DFT results

TlCuZrS₃ (space group Cmcm, #63); r2SCAN; D_calc: 5.81 g/cm3; energy relative to competing phases: -29 meV/atom; cohesive energy: 4.60 eV/atom
Ho3Pa3Hf2O16 (space group Im-3m); HSE06; D_calc: 10.23 g/cm3; energy relative to competing phases: 58 meV/atom
KC₃H₃O₄N₂·H₂O (space group Pnnm, #58); r2SCAN; D_calc: 1.86 g/cm3; energy relative to competing phases: 56 meV/atom; cohesive energy: 4.66 eV/atom
Sc2TiN3 (space group P4/nmm); LAK; D_calc: 4.55 g/cm3; N(EF): 0.16 per eV per atom
YScO2 (space group R-3m); r2SCAN; D_calc: 4.12 g/cm3
Cu₂MgSiS₄ (space group I4̄2m, #121); r2SCAN+rVV10; D_calc: 3.47 g/cm3; energy relative to competing phases: 9 meV/atom; cohesive energy: 4.25 eV/atom [measured: Cu2MgSiS4 (phase not stated): density 3.392 g/cm³ (X-ray density, orthorhombic)]
germanium monosulfide (GeS) (space group P3m1, #156); r2SCAN+rVV10; D_calc: 3.85 g/cm3; energy relative to competing phases: 87 meV/atom; cohesive energy: 3.78 eV/atom [measured: GeS (Pnma): cohesive energy 715 kJ/mol (heats of formation); GeS (amorphous): density 3.31 g/cm³]
Ni₂SnSb (space group P6̄m2, #187); r2SCAN; D_calc: 8.74 g/cm3; energy relative to competing phases: -9 meV/atom; cohesive energy: 4.03 eV/atom; N(EF): 0.49 per eV per atom
TaWMoAl (space group Pmmm, #47); r2SCAN; D_calc: 12.74 g/cm3; energy relative to competing phases: 46 meV/atom; cohesive energy: 6.48 eV/atom; N(EF): 0.36 per eV per atom
Sc₃Rh₂Au₂ (space group I4/mmm, #139); r2SCAN; D_calc: 10.02 g/cm3; energy relative to competing phases: 64 meV/atom; cohesive energy: 5.18 eV/atom; N(EF): 0.45 per eV per atom
BiTaO₃ (space group Fd3̄m, #227); r2SCAN; D_calc: 9.71 g/cm3; energy relative to competing phases: 266 meV/atom; cohesive energy: 5.91 eV/atom; N(EF): 0.43 per eV per atom
wurtzite beryllium telluride; r2SCAN+rVV10; D_calc: 5.06 g/cm3; energy relative to competing phases: 7 meV/atom; cohesive energy: 3.65 eV/atom [measured: BeTe (F-43m): cohesive energy 661 kJ/mol (heats of formation); BeTe (zincblende, F-43m): density 5.09 g/cm³ (calculated (X-ray) density)]
half-Heusler TiFeSb; r2SCAN; D_calc: 6.93 g/cm3; energy relative to competing phases: 21 meV/atom; cohesive energy: 4.31 eV/atom; N(EF): 0.40 per eV per atom
Ga₅As₃S₃ (space group Pmm2, #25); r2SCAN+rVV10; D_calc: 4.50 g/cm3; energy relative to competing phases: 23 meV/atom; cohesive energy: 3.64 eV/atom
Sn2TeSe (space group R3m); r2SCAN+rVV10; D_calc: 6.26 g/cm3; energy relative to competing phases: 30 meV/atom; cohesive energy: 3.39 eV/atom
CuNbO₃ (space group R3c, #161); r2SCAN; D_calc: 6.12 g/cm3; energy relative to competing phases: 79 meV/atom; cohesive energy: 5.87 eV/atom
TaNbRu₆ (space group Fm3̄m, #225); r2SCAN; D_calc: 12.59 g/cm3; energy relative to competing phases: 58 meV/atom; cohesive energy: 6.70 eV/atom; N(EF): 1.03 per eV per atom
ZrSn₂N₄ (space group Imma, #74); r2SCAN+rVV10; D_calc: 6.85 g/cm3; energy relative to competing phases: 84 meV/atom; cohesive energy: 5.14 eV/atom
EuMg₁₁Si₁₂O₃₆ (space group Pmm2, #25); r2SCAN; D_calc: 4.41 g/cm3; energy relative to competing phases: 291 meV/atom; cohesive energy: 5.78 eV/atom
Pt₄Ga₂AlGe (space group Pmn2₁, #31); OFR2; D_calc: 13.21 g/cm3; N(EF): 0.29 per eV per atom
Rb₃La₄BiTiTa₄O₂₁ (space group P2₁/m, #11); PBEsol; D_calc: 6.36 g/cm3; energy relative to competing phases: 58 meV/atom
La₃₁SnO₃₂Se₈S₁₆ (space group Cmm2, #35); r2SCAN; D_calc: 5.61 g/cm3; energy relative to competing phases: 20 meV/atom; cohesive energy: 6.29 eV/atom
NaZr8TaC8Sb2 (space group P3m1); r2SCAN; D_calc: 7.06 g/cm3; energy relative to competing phases: 27 meV/atom; cohesive energy: 6.92 eV/atom; N(EF): 0.29 per eV per atom
Ti22Ta2O49 (space group Pmm2); r2SCANh; D_calc: 4.44 g/cm3; energy relative to competing phases: 39 meV/atom